Relaxed structures from a DFT study of interstitial H near the interface of pseudomorphic Si on Si0.75Ge0.25(001)

They can include metastable forms and reference structures, such as a clean host or a free molecule. Learned potentials proposed many of the starting structures, and made any amorphous part.

A periodic cell (Ge30HSi210, charge -1), relaxed in r2SCAN:
241
Lattice="12.287 0 0 0 12.287 0 0 0 32.6992" pbc="T T T"
Si 7.986 0.601 0.69
Si 11.669 1.869 0.695
Si 3.065 3.059 0.712
Si 6.742 4.325 0.692
Ge 10.44 5.524 0.716
Si 1.845 6.745 0.709
Si 5.519 7.998 0.708
Ge 9.205 9.218 0.715
Ge 0.633 10.404 0.691
Si 4.306 11.671 0.716
Si 6.162 6.165 2.049
Ge 0.012 0.024 2.08
Si 3.691 1.226 2.073
Ge 7.376 2.464 2.075
Si 11.069 3.666 2.099
Si 2.428 4.895 2.054
Si 9.84 7.375 2.112
Si 1.24 8.558 2.1
Si 4.901 9.828 2.08
Si 8.55 11.078 2.081
Si 5.519 1.813 3.445
Si 0.607 4.314 3.443
Ge 4.287 5.547 3.422
Si 7.984 6.773 3.422
Si 3.067 9.22 3.45
Si 6.731 10.448 3.446
Si 1.879 0.615 3.451
Si 9.246 3.058 3.46
Si 11.686 7.968 3.459
Ge 10.402 11.675 3.48
Si 6.143 0.003 4.815
Ge 1.22 2.457 4.843
Ge 8.61 4.923 4.828
Si 0.003 6.134 4.831
Si 3.645 7.387 4.816
Si 7.362 8.596 4.767
Si 11.073 9.8 4.804
Si 2.487 11.075 4.8
Si 9.809 1.255 4.868
Ge 4.913 3.659 4.851
Si 7.96 0.647 6.189
Si 11.64 1.844 6.236
Si 3.057 3.077 6.249
Si 6.767 4.292 6.229
Si 10.477 5.517 6.217
Si 1.838 6.745 6.191
Ge 5.529 7.958 6.172
Ge 9.219 9.166 6.17
Ge 0.623 10.463 6.189
Si 4.299 11.722 6.168
Si 1.219 8.578 7.541
Si 12.284 0.029 7.599
Si 3.688 1.237 7.577
Si 7.369 2.463 7.578
Si 11.058 3.686 7.595
Si 2.451 4.922 7.58
Si 6.136 6.109 7.582
Si 9.812 7.317 7.576
Ge 4.925 9.876 7.558
Ge 8.615 11.079 7.572
Si 1.847 0.637 8.938
Si 5.525 1.872 8.928
Si 9.209 3.061 8.945
Si 0.618 4.307 8.948
Si 4.3 5.497 8.936
Si 7.977 6.713 8.922
Ge 3.032 9.23 8.949
Si 6.77 10.453 8.948
Ge 11.661 7.99 8.95
Si 10.47 11.685 8.971
Ge 6.17 0.027 10.315
Si 9.82 1.226 10.307
Si 1.26 2.477 10.298
Si 4.91 3.681 10.32
Si 8.565 4.891 10.293
Si 0.024 6.133 10.323
Ge 3.691 7.337 10.347
Ge 7.381 8.585 10.315
Si 11.053 9.854 10.349
Si 2.398 11.09 10.313
Si 8.021 0.635 11.714
Ge 11.695 1.815 11.676
Si 3.07 3.086 11.687
Si 6.748 4.298 11.681
Ge 10.416 5.561 11.665
Si 1.823 6.738 11.723
Si 5.547 7.95 11.722
Si 9.221 9.246 11.708
Si 0.611 10.44 11.7
Ge 4.257 11.689 11.693
Si 7.386 2.477 13.044
Si 1.247 8.606 13.047
Si 3.641 1.256 13.066
Ge 11.056 3.695 13.098
Si 2.467 4.912 13.07
Si 6.15 6.123 13.075
Si 9.789 7.407 13.06
Ge 4.921 9.805 13.102
Si 8.606 11.075 13.072
Si 0.008 12.25 13.085
Si 1.842 0.584 14.431
Ge 5.522 1.853 14.433
Si 9.174 3.099 14.446
Si 0.649 4.301 14.436
Si 4.301 5.536 14.435
Si 7.979 6.766 14.434
Ge 11.659 8.021 14.425
Si 10.446 11.665 14.43
Si 3.045 9.195 14.464
Si 6.79 10.457 14.459
Ge 9.808 1.235 15.813
Ge 1.238 2.444 15.822
Si 4.915 3.723 15.819
Si 8.587 4.932 15.804
Ge 0.015 6.13 15.834
Si 3.69 7.366 15.81
Si 7.382 8.604 15.799
Si 11.044 9.865 15.828
Si 2.452 11.049 15.805
Si 6.133 12.271 15.818
Si 7.945 0.605 17.188
Si 11.663 1.846 17.212
Si 3.104 3.094 17.188
Si 6.755 4.318 17.17
Si 10.412 5.516 17.181
Si 1.874 6.776 17.202
Si 5.538 7.996 17.152
Si 9.211 9.213 17.17
Si 0.611 10.456 17.168
Si 4.293 11.663 17.164
Si 0 -0.001 18.544
Si 3.697 1.235 18.515
Si 7.365 2.467 18.526
Si 11.048 3.693 18.544
Si 2.46 4.923 18.547
Si 6.137 6.156 18.524
Si 9.831 7.369 18.524
Si 1.226 8.621 18.534
Si 4.907 9.82 18.519
Si 8.586 11.056 18.525
Si 1.855 0.645 19.874
Si 5.53 1.845 19.883
Si 9.205 3.076 19.889
Si 0.606 4.316 19.894
Si 4.302 5.541 19.893
Si 7.98 6.768 19.874
Si 11.669 8.001 19.881
Si 3.063 9.231 19.887
Si 6.748 10.44 19.875
Si 10.419 11.686 19.876
Si 6.16 0.003 21.232
Si 9.837 1.24 21.239
Si 1.22 2.468 21.236
Si 4.911 3.687 21.235
Si 8.592 4.925 21.231
Si 12.281 6.163 21.238
Si 3.668 7.383 21.238
Si 7.351 8.599 21.235
Si 10.986 9.832 21.205
Si 2.513 11.108 21.206
H 1.136 8.89 21.4
Si 0.7 10.185 22.383
Si 7.998 0.613 22.584
Si 11.687 1.808 22.601
Si 3.071 3.064 22.585
Si 6.755 4.3 22.585
Si 10.442 5.526 22.581
Si 1.834 6.762 22.595
Si 5.515 7.981 22.583
Si 9.184 9.221 22.586
Si 4.322 11.692 22.586
Si 0.036 12.172 23.84
Si 3.68 1.226 23.942
Si 7.372 2.454 23.934
Si 11.062 3.673 23.921
Si 2.455 4.906 23.926
Si 6.139 6.143 23.937
Si 9.829 7.375 23.931
Si 4.909 9.83 23.933
Si 8.603 11.062 23.947
Si 1.237 8.565 23.992
Si 1.808 0.597 25.252
Si 5.525 1.844 25.285
Si 9.221 3.063 25.281
Si 0.614 4.291 25.281
Si 4.295 5.523 25.284
Si 7.988 6.754 25.282
Si 11.664 7.98 25.308
Si 3.075 9.217 25.306
Si 6.753 10.445 25.285
Si 10.479 11.677 25.255
Si 6.138 0 26.638
Si 9.835 1.211 26.625
Si 1.229 2.441 26.621
Si 4.914 3.685 26.637
Si 8.6 4.905 26.633
Si 12.28 6.129 26.64
Si 3.692 7.368 26.638
Si 7.373 8.599 26.634
Si 11.052 9.838 26.633
Si 2.454 11.072 26.631
Si 7.986 0.612 27.981
Si 11.673 1.839 27.981
Si 3.067 3.069 27.98
Si 6.756 4.294 27.988
Si 10.438 5.515 27.99
Si 1.842 6.755 27.982
Si 5.534 7.978 27.986
Si 9.214 9.219 27.986
Si 0.615 10.443 27.98
Si 4.293 11.677 27.988
Si 3.684 1.234 29.342
Si 7.367 2.449 29.34
Si 11.056 3.676 29.345
Si 2.458 4.914 29.333
Si 6.14 6.137 29.34
Si 9.823 7.366 29.331
Si 1.231 8.602 29.332
Si 4.915 9.825 29.328
Si 8.596 11.06 29.34
Si 0.003 12.285 29.334
Si 1.842 0.614 30.691
Si 5.524 1.843 30.701
Si 9.208 3.062 30.693
Si 0.62 4.3 30.688
Si 4.295 5.528 30.696
Si 7.979 6.756 30.685
Si 11.67 7.979 30.674
Si 3.08 9.208 30.685
Si 6.75 10.444 30.687
Si 10.446 11.678 30.683
Si 1.229 2.458 32.045
Si 8.575 4.908 32.029
Si 0.018 6.151 32.033
Si 7.342 8.593 32.032
Si 11.053 9.823 32.01
Si 2.494 11.06 32.029
Si 6.14 12.283 32.049
Si 9.831 1.225 32.051
Si 4.902 3.687 32.054
Si 3.683 7.37 32.055

A periodic cell (Ge30HSi210, charge -1), relaxed in r2SCAN:
241
Lattice="12.287 0 0 0 12.287 0 0 0 32.6992" pbc="T T T"
Si 7.989 0.605 0.689
Si 11.671 1.872 0.694
Si 3.066 3.062 0.713
Si 6.742 4.328 0.691
Ge 10.44 5.527 0.716
Si 1.847 6.748 0.71
Si 5.521 8 0.708
Ge 9.206 9.22 0.715
Ge 0.635 10.406 0.692
Si 4.309 11.673 0.716
Si 6.162 6.166 2.048
Ge 0.013 0.026 2.08
Si 3.693 1.227 2.073
Ge 7.377 2.466 2.075
Si 11.07 3.668 2.097
Si 2.429 4.897 2.054
Si 9.84 7.377 2.112
Si 1.241 8.56 2.1
Si 4.902 9.83 2.08
Si 8.552 11.081 2.081
Si 5.52 1.814 3.445
Si 0.607 4.316 3.443
Ge 4.287 5.549 3.423
Si 7.984 6.774 3.422
Si 6.733 10.45 3.446
Si 1.88 0.616 3.451
Si 9.247 3.059 3.46
Si 11.687 7.969 3.46
Si 3.068 9.221 3.45
Ge 10.403 11.676 3.481
Si 6.143 0.004 4.815
Ge 1.22 2.458 4.843
Ge 8.61 4.924 4.828
Si 0.004 6.135 4.832
Si 3.645 7.388 4.817
Si 7.362 8.596 4.766
Si 11.074 9.801 4.804
Si 2.487 11.076 4.8
Si 9.81 1.256 4.868
Ge 4.914 3.66 4.851
Si 7.96 0.647 6.189
Si 11.641 1.843 6.236
Si 3.057 3.078 6.249
Si 6.768 4.293 6.228
Si 10.477 5.516 6.218
Si 1.838 6.746 6.192
Ge 5.529 7.958 6.172
Ge 9.219 9.166 6.169
Ge 0.624 10.463 6.189
Si 4.299 11.723 6.168
Si 1.218 8.578 7.542
Si 12.284 0.028 7.599
Si 3.687 1.237 7.576
Si 7.369 2.463 7.577
Si 11.058 3.685 7.595
Si 2.451 4.922 7.581
Si 6.136 6.109 7.582
Si 9.812 7.317 7.576
Ge 4.924 9.876 7.558
Ge 8.614 11.078 7.571
Si 1.848 0.635 8.938
Si 5.524 1.872 8.927
Si 9.209 3.059 8.944
Si 0.618 4.305 8.949
Si 4.3 5.497 8.936
Si 7.976 6.711 8.922
Ge 3.032 9.229 8.949
Si 6.77 10.452 8.948
Ge 11.66 7.988 8.952
Si 10.469 11.682 8.97
Ge 6.167 0.027 10.313
Si 9.818 1.222 10.305
Si 1.261 2.475 10.298
Si 4.91 3.68 10.32
Si 8.564 4.889 10.293
Si 0.023 6.131 10.325
Ge 3.69 7.336 10.348
Ge 7.379 8.583 10.315
Si 2.397 11.088 10.313
Si 11.051 9.853 10.35
Si 8.017 0.633 11.714
Ge 11.694 1.809 11.672
Si 3.072 3.085 11.687
Si 6.75 4.295 11.682
Ge 10.414 5.559 11.666
Si 1.822 6.736 11.723
Si 5.547 7.949 11.723
Si 9.217 9.245 11.709
Si 0.61 10.438 11.699
Ge 4.257 11.686 11.693
Si 7.384 2.474 13.047
Si 1.246 8.604 13.048
Si 3.644 1.255 13.066
Ge 11.052 3.687 13.091
Si 2.468 4.91 13.07
Si 6.152 6.119 13.074
Si 9.783 7.405 13.062
Ge 4.92 9.803 13.104
Si 8.596 11.073 13.072
Si 0.007 12.247 13.084
Si 1.846 0.579 14.427
Ge 5.524 1.841 14.441
Si 9.174 3.098 14.446
Si 0.646 4.291 14.427
Si 4.305 5.532 14.434
Si 7.973 6.769 14.44
Ge 11.655 8.019 14.423
Si 10.438 11.664 14.421
Si 3.044 9.191 14.465
Si 6.785 10.453 14.467
Ge 9.803 1.23 15.812
Ge 1.24 2.439 15.818
Si 4.915 3.717 15.817
Si 8.589 4.932 15.803
Ge 0.011 6.118 15.821
Si 3.701 7.364 15.807
Si 7.361 8.6 15.815
Si 11.03 9.867 15.819
Si 2.461 11.05 15.803
Si 6.123 12.257 15.837
Si 0.604 10.461 17.14
Si 7.946 0.594 17.195
Si 11.662 1.843 17.204
Si 3.105 3.085 17.188
Si 6.758 4.316 17.164
Si 10.413 5.521 17.184
Si 1.878 6.759 17.171
Si 5.514 8.022 17.185
Si 9.2 9.214 17.17
Si 4.293 11.626 17.193
Si 3.7 1.222 18.512
Si 7.363 2.463 18.522
Si 11.048 3.69 18.537
Si 2.465 4.92 18.539
Si 6.138 6.156 18.51
Si 9.818 7.374 18.529
Si 1.192 8.6 18.461
Si 8.577 11.045 18.541
Si 0.002 12.284 18.534
Si 4.794 9.786 18.608
Si 1.851 0.648 19.87
Si 5.532 1.829 19.881
Si 9.206 3.071 19.882
Si 0.607 4.316 19.881
Si 4.324 5.511 19.879
Si 7.973 6.761 19.871
Si 11.677 7.995 19.858
Si 6.714 10.42 19.857
Si 10.435 11.669 19.876
Si 2.81 9.133 20.073
H 1.515 8.705 21.057
Si 9.832 1.229 21.228
Si 1.226 2.475 21.226
Si 4.92 3.67 21.23
Si 8.598 4.921 21.226
Si 0.008 6.164 21.221
Si 7.376 8.607 21.225
Si 11.072 9.834 21.22
Si 6.159 12.273 21.222
Si 3.729 7.321 21.254
Si 2.463 11.135 21.252
Si 7.992 0.611 22.577
Si 11.674 1.846 22.581
Si 3.071 3.077 22.584
Si 6.76 4.299 22.582
Si 10.451 5.535 22.569
Si 1.854 6.767 22.573
Si 5.554 7.978 22.585
Si 9.225 9.222 22.568
Si 0.628 10.452 22.568
Si 4.317 11.696 22.584
Si 3.689 1.238 23.938
Si 7.375 2.455 23.93
Si 11.06 3.692 23.927
Si 2.449 4.919 23.932
Si 6.152 6.141 23.941
Si 9.836 7.377 23.924
Si 1.237 8.609 23.92
Si 4.914 9.83 23.922
Si 8.606 11.057 23.931
Si 12.28 12.285 23.931
Si 1.837 0.619 25.28
Si 5.531 1.85 25.287
Si 9.218 3.072 25.28
Si 0.616 4.297 25.286
Si 4.298 5.527 25.28
Si 7.998 6.755 25.284
Si 11.683 7.992 25.276
Si 3.071 9.219 25.279
Si 6.756 10.444 25.276
Si 10.442 11.681 25.288
Si 6.142 0 26.631
Si 9.827 1.232 26.641
Si 1.228 2.458 26.639
Si 4.918 3.692 26.637
Si 8.605 4.912 26.637
Si 0 6.145 26.631
Si 3.688 7.375 26.626
Si 7.376 8.601 26.629
Si 11.06 9.832 26.631
Si 2.459 11.064 26.628
Si 7.981 0.617 27.987
Si 11.674 1.845 27.992
Si 3.075 3.076 27.985
Si 6.759 4.301 27.989
Si 10.447 5.526 27.986
Si 1.846 6.762 27.98
Si 5.532 7.985 27.977
Si 9.217 9.219 27.983
Si 0.618 10.447 27.98
Si 4.298 11.677 27.984
Si 0.005 0 29.337
Si 3.687 1.234 29.34
Si 7.366 2.456 29.343
Si 11.06 3.688 29.347
Si 2.461 4.921 29.334
Si 6.138 6.144 29.335
Si 9.825 7.37 29.331
Si 1.233 8.605 29.333
Si 4.918 9.827 29.327
Si 8.6 11.062 29.338
Si 1.846 0.616 30.692
Si 5.524 1.846 30.701
Si 9.21 3.069 30.692
Si 0.624 4.306 30.69
Si 4.297 5.533 30.695
Si 7.978 6.761 30.683
Si 11.672 7.983 30.675
Si 3.083 9.211 30.685
Si 6.753 10.446 30.685
Si 10.448 11.68 30.685
Si 9.833 1.23 32.049
Si 1.232 2.461 32.044
Si 8.574 4.913 32.028
Si 0.02 6.155 32.035
Si 7.344 8.596 32.032
Si 11.055 9.826 32.011
Si 2.496 11.062 32.029
Si 6.143 12.285 32.048
Si 4.902 3.69 32.054
Si 3.684 7.374 32.055

A periodic cell (Ge30HSi210, charge -1), relaxed in r2SCAN:
241
Lattice="12.287 0 0 0 12.287 0 0 0 32.6992" pbc="T T T"
Si 7.986 0.604 0.689
Si 11.669 1.871 0.694
Si 3.064 3.062 0.712
Si 6.74 4.328 0.692
Ge 10.438 5.527 0.715
Si 1.844 6.748 0.709
Si 5.518 7.999 0.708
Ge 9.203 9.22 0.716
Ge 0.632 10.406 0.692
Si 4.306 11.673 0.717
Si 6.161 6.166 2.049
Ge 0.012 0.027 2.08
Si 3.691 1.228 2.073
Ge 7.376 2.466 2.075
Si 11.069 3.668 2.097
Si 2.428 4.897 2.053
Si 9.839 7.378 2.112
Si 1.24 8.56 2.1
Si 4.901 9.83 2.08
Si 8.551 11.081 2.081
Si 5.519 1.815 3.445
Si 0.607 4.316 3.443
Ge 4.287 5.549 3.422
Si 7.984 6.774 3.422
Si 6.732 10.45 3.446
Si 1.88 0.616 3.451
Si 9.246 3.059 3.459
Si 11.687 7.97 3.46
Si 3.067 9.221 3.45
Ge 10.402 11.677 3.48
Si 6.144 0.004 4.815
Ge 1.221 2.459 4.843
Ge 8.611 4.924 4.828
Si 0.004 6.136 4.831
Si 3.646 7.388 4.817
Si 7.363 8.597 4.767
Si 11.075 9.802 4.804
Si 2.488 11.077 4.8
Si 9.81 1.257 4.868
Ge 4.914 3.661 4.851
Si 7.961 0.648 6.189
Si 11.642 1.844 6.236
Si 3.058 3.079 6.249
Si 6.769 4.293 6.228
Si 10.478 5.517 6.217
Si 1.839 6.746 6.191
Ge 5.53 7.959 6.172
Ge 9.22 9.167 6.169
Ge 0.625 10.464 6.189
Si 4.301 11.723 6.168
Si 1.221 8.579 7.541
Si 0 0.03 7.599
Si 3.69 1.238 7.576
Si 7.371 2.464 7.577
Si 11.06 3.687 7.595
Si 2.453 4.924 7.581
Si 6.138 6.11 7.582
Si 9.814 7.318 7.575
Ge 4.927 9.877 7.558
Ge 8.617 11.08 7.571
Si 1.851 0.636 8.937
Si 5.527 1.874 8.928
Si 9.211 3.062 8.944
Si 0.62 4.307 8.949
Si 4.302 5.497 8.937
Si 7.979 6.713 8.922
Ge 11.663 7.988 8.95
Ge 3.035 9.229 8.949
Si 6.773 10.453 8.949
Si 10.473 11.684 8.97
Ge 6.173 0.029 10.314
Si 9.824 1.226 10.305
Si 1.266 2.477 10.297
Si 4.914 3.681 10.321
Si 8.568 4.892 10.293
Si 0.027 6.133 10.325
Ge 3.694 7.337 10.348
Ge 7.383 8.584 10.316
Si 11.055 9.853 10.347
Si 2.402 11.089 10.313
Si 8.025 0.637 11.713
Ge 11.7 1.815 11.673
Si 3.075 3.085 11.688
Si 6.753 4.3 11.681
Ge 10.418 5.561 11.667
Si 1.827 6.736 11.724
Si 5.55 7.948 11.725
Si 9.224 9.246 11.708
Si 0.613 10.437 11.696
Ge 4.262 11.688 11.692
Si 7.394 2.48 13.043
Si 1.25 8.604 13.047
Si 3.647 1.255 13.067
Ge 11.064 3.693 13.096
Si 2.472 4.911 13.072
Si 6.154 6.12 13.079
Si 9.791 7.407 13.063
Ge 4.925 9.804 13.103
Si 8.606 11.075 13.069
Si 0.01 12.246 13.079
Si 1.845 0.576 14.423
Ge 5.532 1.854 14.431
Si 9.185 3.101 14.445
Si 0.655 4.298 14.437
Si 4.306 5.53 14.44
Si 7.982 6.766 14.44
Ge 11.663 8.02 14.426
Si 10.446 11.665 14.423
Si 3.049 9.193 14.464
Si 6.794 10.454 14.461
Ge 9.812 1.234 15.812
Ge 1.244 2.434 15.813
Si 4.917 3.713 15.823
Si 8.603 4.933 15.806
Ge 0.031 6.133 15.836
Si 3.692 7.363 15.807
Si 7.38 8.603 15.81
Si 11.045 9.869 15.82
Si 2.45 11.046 15.802
Si 6.143 12.272 15.816
Si 7.955 0.6 17.194
Si 11.667 1.851 17.206
Si 3.097 3.082 17.187
Si 6.769 4.311 17.159
Si 10.428 5.523 17.19
Si 1.891 6.769 17.209
Si 5.534 7.99 17.164
Si 9.218 9.215 17.171
Si 0.606 10.452 17.164
Si 4.296 11.667 17.153
Si 0.002 0.002 18.53
Si 3.696 1.224 18.518
Si 7.367 2.462 18.524
Si 11.057 3.693 18.548
Si 2.478 4.918 18.546
Si 6.17 6.143 18.518
Si 9.839 7.381 18.536
Si 1.245 8.618 18.53
Si 4.928 9.846 18.515
Si 8.598 11.05 18.536
Si 1.844 0.633 19.877
Si 5.534 1.826 19.881
Si 9.207 3.072 19.884
Si 0.622 4.321 19.887
Si 4.351 5.478 19.859
Si 7.992 6.769 19.884
Si 11.691 7.994 19.879
Si 3.075 9.291 19.854
Si 6.765 10.425 19.886
Si 10.445 11.671 19.88
H 2.129 6.858 20.057
Si 3.421 7.289 21.034
Si 9.825 1.226 21.231
Si 1.222 2.47 21.226
Si 4.931 3.664 21.236
Si 8.584 4.914 21.233
Si 0.002 6.154 21.242
Si 11.052 9.827 21.23
Si 2.464 11.092 21.233
Si 6.147 12.272 21.228
Si 7.332 8.581 21.255
Si 5.408 7.946 22.49
Si 7.984 0.609 22.583
Si 11.669 1.845 22.58
Si 3.068 3.079 22.58
Si 6.751 4.302 22.593
Si 10.431 5.529 22.57
Si 1.801 6.749 22.643
Si 9.199 9.209 22.571
Si 0.616 10.443 22.576
Si 4.305 11.672 22.591
Si 3.685 1.234 23.931
Si 7.371 2.456 23.934
Si 11.049 3.689 23.929
Si 6.121 6.172 23.901
Si 9.816 7.369 23.928
Si 4.917 9.795 23.899
Si 8.595 11.05 23.932
Si 12.283 12.285 23.93
Si 2.453 4.91 23.957
Si 1.219 8.61 23.957
Si 1.84 0.616 25.281
Si 5.527 1.844 25.285
Si 9.213 3.069 25.286
Si 0.605 4.293 25.289
Si 4.308 5.53 25.28
Si 7.966 6.753 25.269
Si 11.654 7.992 25.287
Si 3.078 9.224 25.278
Si 6.739 10.436 25.269
Si 10.438 11.672 25.283
Si 9.825 1.227 26.639
Si 1.22 2.454 26.64
Si 4.915 3.688 26.634
Si 8.592 4.916 26.629
Si 12.278 6.145 26.633
Si 3.681 7.374 26.625
Si 7.365 8.598 26.625
Si 11.046 9.831 26.641
Si 2.458 11.061 26.632
Si 6.138 12.281 26.628
Si 7.977 0.612 27.985
Si 11.668 1.841 27.994
Si 3.071 3.074 27.983
Si 6.754 4.297 27.988
Si 10.435 5.525 27.983
Si 1.84 6.761 27.979
Si 5.524 7.985 27.977
Si 9.201 9.217 27.986
Si 0.613 10.445 27.981
Si 4.296 11.677 27.987
Si 3.684 1.234 29.341
Si 7.366 2.454 29.34
Si 11.054 3.688 29.344
Si 2.455 4.919 29.332
Si 6.132 6.142 29.333
Si 9.818 7.369 29.331
Si 1.228 8.604 29.334
Si 4.913 9.826 29.329
Si 8.592 11.06 29.34
Si 0.001 12.284 29.338
Si 1.843 0.615 30.692
Si 5.523 1.846 30.7
Si 9.207 3.068 30.692
Si 0.618 4.304 30.688
Si 4.292 5.532 30.694
Si 7.972 6.759 30.682
Si 11.667 7.982 30.674
Si 3.078 9.211 30.686
Si 6.747 10.446 30.688
Si 10.443 11.678 30.685
Si 9.831 1.229 32.049
Si 1.229 2.461 32.044
Si 8.571 4.912 32.028
Si 0.016 6.155 32.033
Si 7.34 8.595 32.032
Si 11.052 9.825 32.011
Si 2.493 11.062 32.03
Si 6.139 12.285 32.049
Si 4.9 3.689 32.053
Si 3.681 7.373 32.055
